r2SCAN gives Sc3Ni8Sb (space group R3m) a V/N of 13 A^3/atom.
r2SCAN+U+rVV10 gives Ti3Br7Cl (space group Cm) a V/N of 27 A^3/atom.
r2SCAN+rVV10 gives CdCl6KPd (space group C2) a V/N of 27 A^3/atom.
r2SCAN+rVV10 gives UOBr (space group R-3m) a V/N of 22 A^3/atom.
r2SCAN+rVV10 predicts that Ag2AuHgI6 (space group P1) has a V/N of 35 A^3/atom.
r2SCAN predicts that N6OP4 (space group Pc) has a V/N of 13 A^3/atom.
r2SCAN+rVV10 gives K2U2PuTe6 (space group C2/m) a V/N of 39 A^3/atom.
r2SCAN gives K2CaTa2O7 (space group I4/mmm) a V/N of 14 A^3/atom.
r2SCAN+rVV10 predicts that BrCl3H2Sc2 (space group P3m1) has a V/N of 17 A^3/atom.
r2SCAN predicts that Cd2GaPt3 (space group R-3m) has a V/N of 17 A^3/atom.
r2SCAN+U+rVV10 predicts that Cl4InLiMn (space group P2_1/m) has a V/N of 24 A^3/atom.
r2SCAN+U gives Cu2MnO7Sr2Y (space group Ima2) a V/N of 13 A^3/atom.